Computed values

1. Sr2Te5Se (Cmm2): B3LYP (remark: doubtful: it includes the strain energy of another functional's geometry) energy of mixing from SrTe3 and SrSe3 in the P-421m structure 21.47 meV/atom
2. AlAg4Au(010) slab (Cmmm, #65), 12.5-Å-thick slab: DFT (PBEsol) surface energy 1.19 J/m2
3. Cd9Y2Ce (Immm, #71): DFT (PBEsol) volume 22.1 Å³/atom
4. LiZrRhSn (F-43m), (110) surface, 4.5 Å film: HSE06 hybrid DFT electron affinity 2.58 eV
5. Pt4Sr3Ge2 (C2/m, #12), La dopant on a Sr site (12-fold site), 1 out of 9: HSE06 hybrid DFT substitution energy -0.92 eV
6. Cd4Sn4Se5STe2 (I4mm): r2SCAN meta-GGA volume 26.3 Å³/atom
7. ZnGdAsO (P4/nmm, #129): HSE06 hybrid DFT theoretical widest gap near the Fermi level 1.750 eV, theoretical gap between filled and empty levels 1.750 eV, largest spin moment on one atom 6.930 μB
8. yttrium orthoaluminate(010) slab (Pmc2_1, #26), 11.3-Å-thick slab: HSE06 hybrid DFT mean distance to the nearest neighbour 1.907 Å, distance between the film's outermost nuclei 9.916 Å, shortest distance between two atoms 1.780 Å
9. Pd6ScLa (P4/mmm, #123), neutral Sc-on-La antisite defect, 32-atom host supercell, chemical potentials taken from the elemental phases: optB86b-vdW (remark: doubtful: it includes the strain energy of another functional's geometry) formation energy -0.04 eV
10. Sn2HfBaO7 (C2, #5): DFT (PBEsol) hole mass (harmonic mean over directions) 3.344 m_e
11. NiZrSi (Imm2, #44): TASK density of states within about 0.4 eV of the Fermi level 0.506 states/eV per atom
12. WTaSSe3 (P3m1, #156), neutral vacant W site (next to 6 Se), 36-atom host supercell: rVV10 density of states within about 0.4 eV of the Fermi level 0.604 states/eV per atom
13. titanium disulfide (C2/m, #12), 2D sheet, 3-layer slab: r2SCAN meta-GGA electron affinity 5.89 eV
14. Pd3S2(10-11) slab (R32, #155), 4.4-Å-thick slab: optB88-vdW (remark: doubtful: it includes the strain energy of another functional's geometry) surface energy 0.83 J/m2
15. ZrTiNb2N4 (P3m1), O substituting for N (next to 3 Nb and 3 Ti), 1 in 16: HSE06 hybrid DFT density of states within about 0.4 eV of the Fermi level 0.200 states/eV per atom
16. ordered Hf0.25Zr0.75S2 (R-3m, #166), 2D sheet, 1 monolayer: rVV10 electron affinity 5.34 eV
17. NiTaSi(10-10) slab (P-62m, #189), 10.6-Å-thick slab: HISS theoretical band gap 0.00 eV
18. Cr8W(110) slab (I4/mmm, #139), 12.1-Å-thick slab: WC (remark: doubtful: it includes the strain energy of another functional's geometry) surface energy 3.77 J/m2
19. NiHfSi (R-3m, #166): HSE12s theoretical band gap 0.15 eV
20. Co3Fe(100) slab (I4/mmm, #139), 8.7-Å-thick slab: HSE06 hybrid DFT work function 4.07 eV
21. ordered Sn0.75Ge0.25SSe, neutral vacant Se site (site 1 of 4) in a sheet, 36-atom host supercell: HISS theoretical widest gap near the Fermi level 1.411 eV, theoretical gap between filled and empty levels 1.411 eV
22. PdPt2Ge (Fmmm, #69), Si dopant on a Ge site, 1 out of 8: r2SCAN meta-GGA substitution energy -0.61 eV
23. Zn5Hg2Se7 (Imm2, #44), Cu dopant on a Hg site, 1 out of 4: r²SCAN+D3(BJ) (remark: doubtful: it includes the strain energy of another functional's geometry) substitution energy 0.53 eV
24. AlTi4N3 (P6_3/mmc, #194), Br dopant on a N site (site 2 of 2), doped with 16.7% bromine: r2SCAN meta-GGA lattice constant a 3.029 Å, lattice constant c 24.91 Å, mean distance from the doped site to its 6 nearest neighbours 2.786 Å, change in volume per atom 9.956 %
25. Na2Tl3Br5 (C2/m), (100) surface, 12.7 Å film: GW (G0W0@r²SCAN) theoretical smallest direct gap 5.311 eV
26. Mo4W3 (I4/mmm, #139), neutral vacant W site (next to 4 Mo and 4 W), 35-atom host supercell: r²SCAN+SOC density of states within about 0.4 eV of the Fermi level 0.527 states/eV per atom
27. CoRu4Ta2Ti3(110) slab (P4mm, #99), 4.3-Å-thick slab: DFT (PBEsol) work function 4.38 eV
28. Sn5AlMn6Zr (P-6m2, #187), neutral Zr-on-Sn antisite defect (site 1 of 4), 39-atom host supercell: DFT (PBEsol) (remark: doubtful) net spin moment of the cell 36.12 μB
29. TaHf2TiSe8 (C2/m, #12), Sb dopant on a Se site (next to 1 Hf and 2 Ta), 1 out of 24: r²SCAN+D3(BJ) substitution energy 1.93 eV
30. AuIr3Y2Si4 (C222, #21), Ge dopant on a Si site (site 2 of 3), 1 out of 12: r2SCAN meta-GGA density of states within about 0.4 eV of the Fermi level 0.474 states/eV per atom
31. Pt3Si(100) slab (Pnma, #62), 13.8-Å-thick slab: r2SCAN meta-GGA work function 5.04 eV
32. WHf2Si3C6 (P3m1, #156), neutral vacant C site (site 3 of 6), 36-atom host supercell: r2SCAN meta-GGA density of states within about 0.4 eV of the Fermi level 0.255 states/eV per atom